Relaxed structures from a DFT study of Ge on Si's site near the interface of pseudomorphic Si0.5Ge0.5 on Si(001)

They can include metastable forms and reference structures, such as a clean host or a free molecule. Learned potentials proposed many of the starting structures, and made any amorphous part.

A periodic cell (Ge61Si179), relaxed in HSE06:
240
Lattice="12.174 0 0 0 12.174 0 0 0 33.1968" pbc="T T T"
Ge 7.907 0.597 0.693
Si 11.589 1.819 0.678
Si 3.043 3.021 0.736
Si 6.67 4.267 0.673
Ge 10.343 5.472 0.669
Ge 1.833 6.67 0.72
Si 5.464 7.969 0.691
Ge 9.114 9.164 0.704
Ge 0.627 10.311 0.703
Si 4.267 11.574 0.729
Ge 0.024 0.022 2.114
Si 3.651 1.208 2.114
Ge 7.246 2.454 2.111
Ge 10.995 3.629 2.102
Si 2.412 4.815 2.115
Ge 6.072 6.112 2.054
Ge 9.786 7.319 2.132
Si 1.228 8.497 2.128
Si 4.893 9.766 2.098
Si 8.476 10.963 2.129
Si 1.863 0.617 3.516
Si 5.441 1.791 3.519
Ge 9.124 3.044 3.524
Si 0.625 4.259 3.522
Ge 4.228 5.476 3.501
Ge 7.897 6.732 3.529
Si 11.637 7.88 3.521
Ge 3.056 9.152 3.511
Si 6.679 10.366 3.512
Ge 10.315 11.558 3.511
Si 6.078 -0.001 4.9
Ge 1.222 2.429 4.946
Ge 4.859 3.619 4.945
Si 0.024 6.066 4.889
Si 3.645 7.307 4.902
Si 7.283 8.567 4.896
Ge 10.993 9.701 4.908
Si 2.466 11.008 4.906
Ge 9.721 1.213 4.995
Ge 8.494 4.875 4.968
Si 7.843 0.619 6.329
Ge 10.394 5.479 6.349
Ge 1.843 6.662 6.313
Ge 5.472 7.905 6.29
Ge 9.119 9.091 6.323
Ge 0.644 10.424 6.335
Si 4.265 11.601 6.277
Si 11.574 1.817 6.377
Si 3.034 3.058 6.367
Si 6.683 4.219 6.356
Ge 3.656 1.217 7.746
Si 7.259 2.415 7.717
Si 10.991 3.627 7.726
Si 2.463 4.851 7.749
Ge 1.201 8.526 7.737
Ge 4.85 9.781 7.699
Ge 8.549 10.991 7.723
Si 0.007 0.043 7.787
Ge 6.08 6.052 7.754
Si 9.718 7.28 7.759
Si 5.483 1.868 9.147
Ge 9.127 3.015 9.076
Si 7.92 6.695 9.123
Si 10.381 11.55 9.14
Si 1.818 0.624 9.161
Ge 0.629 4.239 9.159
Si 4.244 5.443 9.152
Ge 11.524 7.905 9.182
Ge 3.034 9.155 9.18
Ge 6.699 10.372 9.15
Si 4.832 3.642 10.536
Ge 8.515 4.871 10.516
Si 2.401 11.003 10.535
Ge 6.108 0.067 10.577
Ge 9.737 1.183 10.551
Si 1.267 2.417 10.574
Si 0.036 6.078 10.562
Ge 3.66 7.264 10.581
Ge 7.313 8.499 10.564
Si 10.913 9.757 10.553
Ge 10.371 5.494 11.945
Ge 0.584 10.367 11.935
Si 7.936 0.621 12.011
Ge 11.604 1.807 11.97
Si 3.053 3.051 11.959
Ge 6.667 4.221 11.954
Si 1.822 6.636 11.967
Si 5.492 7.884 11.968
Si 9.124 9.188 11.957
Ge 4.213 11.607 11.95
Ge 1.218 8.486 13.337
Ge 4.887 9.729 13.338
Si 3.647 1.262 13.354
Si 7.334 2.424 13.378
Ge 10.959 3.656 13.409
Si 2.435 4.848 13.363
Ge 6.058 6.077 13.412
Ge 9.691 7.345 13.363
Si 8.561 10.983 13.357
Si 12.158 12.154 13.388
Ge 1.828 0.618 14.744
Ge 5.482 1.833 14.776
Si 9.1 3.065 14.779
Si 0.638 4.276 14.76
Si 4.213 5.452 14.794
Si 7.908 6.665 14.79
Ge 11.542 7.951 14.803
Ge 3.064 9.076 14.792
Ge 6.735 10.381 14.769
Si 10.356 11.559 14.758
Si 6.083 0.005 16.197
Ge 9.723 1.22 16.16
Ge 1.219 2.469 16.193
Si 4.864 3.672 16.177
Si 8.515 4.866 16.166
Ge 0.012 6.072 16.192
Si 3.656 7.248 16.197
Ge 7.316 8.495 16.193
Si 10.943 9.79 16.19
Ge 2.443 10.951 16.202
Si 6.691 4.27 17.534
Si 7.888 0.602 17.567
Si 11.553 1.834 17.577
Si 3.078 3.058 17.572
Si 10.322 5.459 17.557
Si 1.85 6.696 17.584
Si 5.455 7.892 17.568
Si 9.156 9.143 17.572
Si 0.58 10.356 17.573
Si 4.289 11.57 17.578
Si 12.167 0.009 18.931
Si 3.66 1.223 18.925
Si 7.295 2.444 18.909
Si 10.943 3.654 18.93
Si 2.446 4.869 18.938
Si 6.088 6.078 18.922
Si 9.748 7.301 18.915
Si 1.215 8.526 18.921
Si 4.869 9.73 18.924
Si 8.516 10.958 18.927
Si 1.828 0.613 20.28
Si 5.479 1.836 20.283
Si 9.119 3.046 20.28
Si 0.607 4.26 20.281
Si 4.268 5.478 20.295
Si 7.915 6.695 20.272
Si 11.572 7.902 20.28
Si 3.039 9.138 20.283
Si 6.695 10.339 20.285
Si 10.34 11.57 20.287
Si 6.082 0.003 21.633
Si 9.734 1.224 21.641
Si 1.215 2.435 21.642
Si 8.52 4.873 21.641
Si 0.004 6.082 21.646
Si 3.652 7.31 21.642
Si 7.304 8.512 21.639
Si 10.959 9.733 21.631
Si 2.433 10.962 21.644
Si 4.872 3.654 21.653
Si 7.9 0.634 22.984
Si 11.563 1.825 23.002
Si 3.041 3.046 23.003
Si 6.696 4.27 23.007
Si 10.35 5.471 23.002
Si 1.828 6.696 23.003
Si 5.477 7.916 23.003
Si 9.141 9.1 22.982
Si 0.605 10.348 23
Si 4.26 11.571 23.001
Si 0.005 0.002 24.362
Si 3.654 1.222 24.361
Si 7.304 2.443 24.363
Si 10.958 3.649 24.363
Si 2.435 4.871 24.363
Si 6.084 6.092 24.366
Si 9.741 7.293 24.363
Si 1.211 8.521 24.36
Si 4.86 9.74 24.36
Ge 8.521 10.954 24.364
Si 1.83 0.614 25.719
Si 5.48 1.827 25.719
Si 9.133 3.041 25.723
Si 0.608 4.266 25.722
Si 4.26 5.477 25.723
Si 7.912 6.694 25.723
Si 11.562 7.914 25.723
Si 3.036 9.131 25.717
Si 6.665 10.336 25.742
Si 10.374 11.575 25.745
Si 6.079 0.002 27.084
Si 9.743 1.222 27.093
Si 1.219 2.44 27.08
Si 4.872 3.65 27.081
Si 8.521 4.866 27.083
Si 12.172 6.09 27.084
Si 3.647 7.304 27.076
Si 7.299 8.514 27.088
Si 10.959 9.738 27.091
Si 2.434 10.96 27.075
Si 7.908 0.607 28.44
Si 11.572 1.832 28.445
Si 3.045 3.047 28.44
Si 6.696 4.255 28.444
Si 10.346 5.478 28.443
Si 1.825 6.701 28.443
Si 5.471 7.902 28.438
Si 9.124 9.133 28.444
Si 0.615 10.352 28.44
Si 4.255 11.568 28.44
Si 0.013 0.005 29.801
Si 3.647 1.219 29.8
Si 7.299 2.427 29.806
Si 10.961 3.654 29.805
Si 2.44 4.875 29.8
Si 6.078 6.078 29.8
Si 9.729 7.303 29.799
Si 1.221 8.531 29.8
Si 4.867 9.734 29.787
Si 8.518 10.961 29.803
Si 11.56 7.919 31.144
Si 10.356 11.574 31.148
Si 1.836 0.607 31.173
Si 5.464 1.827 31.167
Si 9.131 3.037 31.157
Si 0.621 4.256 31.158
Si 4.259 5.478 31.173
Si 7.897 6.695 31.158
Si 3.051 9.133 31.159
Si 6.682 10.348 31.151
Si 9.767 1.221 32.517
Si 1.237 2.436 32.533
Si 4.844 3.646 32.539
Si 8.484 4.854 32.502
Si 0.006 6.093 32.485
Si 3.67 7.319 32.522
Si 7.277 8.523 32.511
Si 10.955 9.747 32.496
Si 2.474 10.958 32.529
Si 6.054 12.164 32.513

A periodic cell (Ge121Si359), relaxed in HSE06:
480
Lattice="12.174 12.174 0 -12.174 12.174 0 0 0 33.1968" pbc="T T T"
Si -0.584 1.819 0.676
Ge -1.831 5.472 0.669
Ge 1.833 6.67 0.719
Si -6.71 7.968 0.69
Si 5.463 7.969 0.689
Ge -3.059 9.164 0.704
Ge 9.114 9.164 0.704
Ge 0.626 10.311 0.702
Si -7.907 11.574 0.729
Si 4.267 11.574 0.728
Ge -4.267 12.771 0.692
Ge 7.907 12.771 0.692
Si -0.585 13.993 0.677
Si -9.131 15.195 0.735
Si 3.043 15.196 0.734
Si -5.503 16.441 0.672
Si 6.671 16.441 0.672
Ge -1.831 17.646 0.669
Ge 1.833 18.844 0.718
Ge 0.627 22.485 0.702
Ge -1.178 3.629 2.101
Si 2.412 4.815 2.113
Ge -6.102 6.112 2.053
Ge 6.072 6.112 2.053
Ge -2.388 7.319 2.132
Si 1.227 8.497 2.127
Si -7.281 9.766 2.097
Si 4.892 9.766 2.097
Si -3.698 10.963 2.128
Si 8.476 10.963 2.128
Ge -12.15 12.195 2.113
Ge 0.024 12.196 2.113
Si -8.523 13.382 2.114
Si 3.651 13.382 2.113
Ge -4.927 14.628 2.11
Ge 7.247 14.628 2.11
Ge -1.179 15.803 2.101
Si 2.412 16.989 2.113
Ge -2.388 19.493 2.131
Si 1.228 20.67 2.126
Si 0.625 4.259 3.522
Ge 4.228 5.476 3.5
Ge -4.277 6.732 3.528
Si -0.537 7.88 3.521
Ge -9.118 9.152 3.51
Ge 3.056 9.153 3.51
Si -5.495 10.366 3.512
Si 6.679 10.366 3.512
Ge -1.859 11.558 3.51
Ge 10.315 11.558 3.51
Si -10.311 12.79 3.516
Si 1.863 12.791 3.515
Si -6.733 13.965 3.519
Si 5.441 13.965 3.519
Ge -3.05 15.218 3.524
Ge 9.124 15.218 3.523
Si 0.625 16.433 3.522
Ge 4.228 17.65 3.5
Ge -4.278 18.906 3.528
Si -0.537 20.054 3.52
Ge 1.222 2.429 4.945
Si 0.024 6.065 4.888
Si 3.645 7.307 4.9
Si -4.891 8.567 4.896
Si 7.282 8.567 4.896
Ge -1.182 9.701 4.907
Si -9.708 11.008 4.905
Si 2.466 11.008 4.905
Si -6.096 12.173 4.899
Si 6.078 12.173 4.899
Ge 1.222 14.603 4.945
Ge -7.315 15.793 4.944
Ge 4.859 15.793 4.944
Si 0.024 18.239 4.888
Si 3.645 19.481 4.9
Ge -1.182 21.875 4.907
Ge -3.68 4.875 4.967
Ge -2.453 13.387 4.994
Ge 9.721 13.387 4.994
Ge -3.68 17.049 4.967
Ge -1.78 5.479 6.348
Ge 1.843 6.662 6.313
Ge -6.702 7.905 6.29
Ge 5.472 7.905 6.29
Ge -3.055 9.091 6.323
Ge 0.644 10.424 6.335
Si -7.909 11.6 6.277
Si 4.265 11.6 6.277
Si -4.331 12.792 6.329
Si 7.844 12.793 6.329
Ge -1.78 17.653 6.348
Ge 1.843 18.836 6.313
Ge -3.055 21.265 6.323
Ge 0.644 22.598 6.335
Si -0.6 1.817 6.377
Si 3.035 3.058 6.367
Si -0.6 13.991 6.377
Si 3.035 15.232 6.367
Si -5.491 16.393 6.356
Si 6.683 16.393 6.355
Si -1.182 3.627 7.726
Si 2.463 4.851 7.748
Ge 1.201 8.526 7.737
Ge -7.324 9.781 7.699
Ge 4.85 9.781 7.699
Ge -3.625 10.99 7.722
Ge 8.549 10.991 7.722
Ge -8.518 13.391 7.745
Ge 3.656 13.391 7.745
Si -4.915 14.589 7.717
Si 7.259 14.589 7.717
Si -1.183 15.801 7.725
Si 2.463 17.025 7.748
Ge 1.201 20.7 7.737
Si 0.007 0.043 7.787
Si -2.456 7.28 7.758
Si 0.007 12.217 7.786
Ge -6.094 18.226 7.753
Ge 6.08 18.226 7.753
Si -2.456 19.454 7.758
Si -4.253 6.694 9.123
Si -1.794 11.55 9.14
Si 10.38 11.55 9.141
Si -6.691 14.042 9.147
Si 5.483 14.042 9.147
Ge -3.047 15.19 9.076
Ge 9.127 15.19 9.076
Si -4.254 18.869 9.123
Ge 0.629 4.239 9.159
Si 4.244 5.443 9.152
Ge -0.65 7.905 9.182
Ge -9.141 9.155 9.18
Ge 3.034 9.155 9.18
Ge -5.475 10.372 9.15
Ge 6.699 10.372 9.151
Si -10.356 12.797 9.162
Si 1.818 12.797 9.162
Ge 0.629 16.413 9.159
Si 4.244 17.617 9.152
Ge -0.65 20.079 9.182
Ge -3.659 4.871 10.516
Si -9.774 11.002 10.535
Si 2.401 11.002 10.535
Si -7.342 15.816 10.536
Si 4.832 15.816 10.536
Ge -3.659 17.045 10.516
Si 1.267 2.417 10.574
Si 0.036 6.078 10.562
Ge 3.66 7.264 10.581
Ge -4.861 8.499 10.564
Ge 7.313 8.499 10.564
Si -1.261 9.756 10.553
Ge -6.066 12.24 10.577
Ge 6.108 12.241 10.577
Ge -2.437 13.358 10.551
Ge 9.737 13.358 10.551
Si 1.267 14.591 10.574
Si 0.036 18.252 10.562
Ge 3.66 19.438 10.581
Si -1.261 21.93 10.553
Ge -1.802 5.494 11.945
Ge 0.584 10.367 11.935
Ge -1.803 17.668 11.945
Ge 0.584 22.541 11.935
Ge -0.57 1.807 11.971
Si 3.053 3.051 11.96
Si 1.822 6.636 11.968
Si -6.682 7.884 11.969
Si 5.492 7.884 11.969
Si -3.05 9.188 11.958
Si 9.124 9.188 11.958
Ge -7.961 11.607 11.951
Ge 4.214 11.607 11.951
Si -4.238 12.796 12.011
Si 7.937 12.796 12.011
Ge -0.57 13.981 11.971
Si 3.053 15.225 11.96
Ge -5.508 16.395 11.955
Ge 6.667 16.395 11.954
Si 1.822 18.81 11.968
Ge 1.218 8.486 13.338
Ge -7.287 9.729 13.339
Ge 4.887 9.729 13.339
Ge 1.218 20.659 13.338
Ge -1.215 3.656 13.411
Si 2.435 4.849 13.364
Ge 6.057 6.077 13.413
Ge -2.483 7.345 13.363
Si -3.613 10.984 13.357
Si 8.561 10.983 13.357
Si -0.016 12.154 13.388
Si -8.527 13.436 13.354
Si 3.647 13.436 13.354
Si -4.84 14.598 13.378
Si 7.334 14.598 13.378
Ge -1.215 15.83 13.41
Si 2.435 17.023 13.364
Ge 6.058 18.251 13.412
Ge -2.483 19.519 13.363
Si -0.017 24.328 13.388
Ge -10.346 12.792 14.745
Ge 1.827 12.792 14.745
Si 0.639 4.276 14.762
Si 4.212 5.452 14.796
Si -4.266 6.665 14.791
Ge -0.632 7.951 14.804
Ge 3.064 9.076 14.793
Ge -5.439 10.381 14.77
Ge 6.735 10.381 14.77
Si -1.818 11.559 14.759
Si 10.356 11.559 14.759
Ge -6.692 14.006 14.777
Ge 5.482 14.007 14.777
Si -3.075 15.239 14.78
Si 9.1 15.24 14.78
Si 0.638 16.45 14.761
Si 4.213 17.626 14.794
Si -4.266 18.838 14.791
Ge -0.633 20.124 14.804
Ge 3.064 21.25 14.793
Ge 1.22 2.468 16.195
Si -3.659 4.866 16.167
Ge 0.012 6.072 16.194
Si 3.655 7.249 16.198
Ge -4.858 8.495 16.194
Ge 7.316 8.495 16.194
Si -1.231 9.789 16.19
Ge -9.731 10.951 16.202
Ge 2.443 10.95 16.202
Si -6.091 12.179 16.197
Si 6.084 12.179 16.197
Ge -2.451 13.394 16.161
Ge 9.723 13.394 16.161
Ge 1.219 14.642 16.194
Si -7.31 15.845 16.178
Si 4.865 15.847 16.178
Si -3.659 17.039 16.167
Ge 0.011 18.244 16.194
Si 3.656 19.422 16.197
Si -1.231 21.963 16.19
Si -5.483 16.443 17.536
Si 6.691 16.446 17.537
Si -0.621 1.834 17.578
Si -1.853 5.46 17.559
Si 1.848 6.697 17.587
Si -6.719 7.892 17.569
Si 5.455 7.892 17.569
Si -3.018 9.143 17.573
Si 0.58 10.355 17.574
Si -7.885 11.57 17.579
Si 4.289 11.57 17.579
Si -4.286 12.776 17.568
Si 7.888 12.777 17.568
Si -0.621 14.007 17.578
Si -9.095 15.231 17.575
Si 3.078 15.232 17.573
Si -1.853 17.631 17.56
Si 1.85 18.87 17.584
Si -3.018 21.317 17.573
Si 0.58 22.53 17.573
Si -0.007 0.009 18.932
Si -1.231 3.654 18.93
Si 2.446 4.869 18.939
Si -2.426 7.302 18.917
Si 1.212 8.527 18.925
Si -7.305 9.73 18.925
Si 4.869 9.73 18.925
Si -3.658 10.958 18.928
Si 8.516 10.958 18.927
Si -0.007 12.182 18.931
Si -8.511 13.396 18.929
Si 3.66 13.397 18.925
Si -4.878 14.617 18.91
Si 7.296 14.618 18.91
Si -1.232 15.825 18.934
Si 2.446 17.043 18.938
Si -6.087 18.251 18.922
Si 6.089 18.255 18.925
Si -2.426 19.474 18.916
Si 1.215 20.7 18.921
Si 0.606 4.26 20.282
Si 4.269 5.477 20.296
Si -4.257 6.7 20.278
Si -0.606 7.904 20.285
Si -9.136 9.138 20.284
Si 3.039 9.138 20.284
Si -5.48 10.339 20.286
Si 6.695 10.339 20.286
Si -1.833 11.57 20.288
Si 10.34 11.57 20.288
Si -10.346 12.788 20.281
Si 1.828 12.787 20.281
Si -6.691 14.007 20.289
Si 5.478 14.01 20.284
Si -3.057 15.215 20.286
Si 9.119 15.221 20.282
Si 0.607 16.433 20.282
Si 4.268 17.652 20.296
Si -4.259 18.868 20.273
Si -0.602 20.076 20.28
Si 1.215 2.436 21.643
Si -3.655 4.874 21.642
Si 0.003 6.083 21.647
Si 3.652 7.309 21.643
Si -4.868 8.519 21.646
Si 7.304 8.511 21.639
Si -1.221 9.737 21.638
Si -9.741 10.963 21.644
Si 2.433 10.962 21.644
Si -6.086 12.173 21.64
Si 6.082 12.176 21.633
Si -2.443 13.392 21.648
Si 9.733 13.399 21.641
Si 1.215 14.609 21.642
Si -3.654 17.046 21.642
Si 0.004 18.256 21.646
Si 3.652 19.484 21.642
Si -1.215 21.907 21.632
Si -7.301 15.827 21.654
Si 4.872 15.828 21.653
Si -0.612 1.828 23.002
Si 3.041 3.045 23.003
Si -1.827 5.477 23.002
Si 1.828 6.696 23.004
Si -6.697 7.917 23.003
Si 5.478 7.913 23.004
Si -3.043 9.128 23.004
Si 0.604 10.348 22.999
Si -7.913 11.57 23
Si 4.26 11.569 23.001
Si -4.264 12.779 23.006
Si 7.9 12.808 22.985
Si -0.611 13.998 23.001
Si 3.04 15.219 23.003
Si -5.475 16.437 23.008
Si 6.696 16.445 23.008
Si -1.824 17.644 23.002
Si 1.828 18.871 23.003
Si -3.033 21.274 22.983
Si 0.605 22.523 23
Si 0.005 0.004 24.362
Si -1.218 3.654 24.363
Si 2.435 4.871 24.363
Si -6.09 6.093 24.365
Si 6.086 6.088 24.365
Si -2.436 7.302 24.363
Si 1.21 8.522 24.36
Si -7.305 9.743 24.359
Si 4.86 9.738 24.36
Si -3.653 10.954 24.364
Ge 8.521 10.954 24.364
Si -0.004 12.173 24.361
Si -8.519 13.396 24.36
Si 3.65 13.393 24.36
Si -4.867 14.608 24.363
Si 7.302 14.617 24.363
Si -1.216 15.822 24.363
Si 2.435 17.045 24.363
Si -2.431 19.467 24.363
Si 1.216 20.698 24.36
Si -3.042 3.041 25.723
Si 0.608 4.266 25.722
Si 4.26 5.477 25.723
Si -4.261 6.694 25.723
Si -0.613 7.914 25.723
Si -9.131 9.133 25.716
Si 3.035 9.13 25.717
Si -5.48 10.346 25.721
Si 6.665 10.336 25.742
Si -1.829 11.565 25.723
Si 10.374 11.575 25.745
Si -10.344 12.789 25.718
Si 1.823 12.786 25.718
Si -6.694 14.002 25.72
Si 5.476 14 25.719
Si -3.041 15.215 25.724
Si 0.608 16.439 25.722
Si 4.26 17.651 25.722
Si -4.26 18.868 25.723
Si -0.609 20.089 25.723
Si 1.219 2.44 27.079
Si -3.653 4.866 27.083
Si -0.002 6.09 27.084
Si 3.647 7.304 27.076
Si -4.872 8.52 27.08
Si 7.299 8.514 27.087
Si -1.221 9.74 27.084
Si -9.738 10.96 27.074
Si 2.433 10.96 27.074
Si -6.088 12.174 27.077
Si 6.079 12.176 27.083
Si -2.434 13.39 27.085
Si 9.743 13.396 27.092
Si 1.218 14.613 27.079
Si -7.302 15.825 27.081
Si 4.871 15.824 27.08
Si -3.652 17.04 27.083
Si -0.001 18.265 27.084
Si 3.648 19.479 27.075
Si -1.214 21.912 27.09
Si -0.602 1.832 28.445
Si 3.046 3.047 28.439
Si -1.828 5.477 28.443
Si 1.825 6.701 28.442
Si -6.7 7.906 28.433
Si 5.471 7.902 28.438
Si -3.049 9.132 28.443
Si 9.125 9.133 28.443
Si 0.61 10.354 28.435
Si -7.914 11.566 28.434
Si 4.253 11.568 28.439
Si -4.266 12.782 28.439
Si 7.908 12.781 28.439
Si -0.604 14.002 28.44
Si 3.044 15.22 28.439
Si -5.478 16.429 28.443
Si 6.696 16.429 28.443
Si -1.827 17.651 28.442
Si 1.826 18.875 28.442
Si 0.616 22.526 28.44
Si -1.213 3.654 29.805
Si 2.44 4.875 29.799
Si 6.078 6.078 29.8
Si -2.445 7.303 29.798
Si 1.218 8.532 29.796
Si -7.306 9.734 29.785
Si 4.866 9.734 29.785
Si -3.656 10.961 29.802
Si 8.518 10.961 29.802
Si -12.161 12.179 29.8
Si 0.012 12.178 29.799
Si -8.524 13.392 29.796
Si 3.647 13.393 29.799
Si -4.875 14.601 29.805
Si 7.298 14.601 29.805
Si -1.214 15.825 29.801
Si 2.44 17.049 29.798
Si 6.079 18.255 29.796
Si -2.445 19.477 29.798
Si 1.221 20.705 29.8
Si -0.614 7.919 31.144
Si -1.819 11.574 31.147
Si 10.356 11.574 31.147
Si -0.613 20.093 31.144
Si 0.622 4.256 31.158
Si 4.259 5.478 31.172
Si -4.277 6.695 31.157
Si -9.122 9.133 31.157
Si 3.049 9.134 31.156
Si -5.491 10.348 31.15
Si 6.682 10.348 31.15
Si -10.336 12.78 31.17
Si 1.835 12.781 31.172
Si -6.709 14.001 31.166
Si 5.464 14.002 31.166
Si -3.043 15.21 31.156
Si 9.131 15.21 31.156
Si 0.62 16.428 31.155
Si 4.26 17.653 31.17
Si -4.276 18.869 31.157
Si 1.238 2.435 32.531
Si -3.69 4.854 32.501
Si 0.006 6.093 32.484
Si 3.668 7.319 32.52
Si -4.897 8.523 32.51
Si 7.277 8.523 32.51
Si -1.219 9.747 32.495
Si -9.699 10.958 32.528
Si 2.474 10.958 32.527
Si -6.12 12.164 32.512
Si 6.054 12.164 32.512
Si -2.407 13.395 32.517
Si 9.768 13.395 32.517
Si 1.236 14.609 32.532
Si -7.33 15.82 32.538
Si 4.844 15.821 32.536
Si -3.69 17.028 32.501
Si 0.006 18.265 32.483
Si 3.67 19.493 32.521
Si -1.219 21.921 32.495
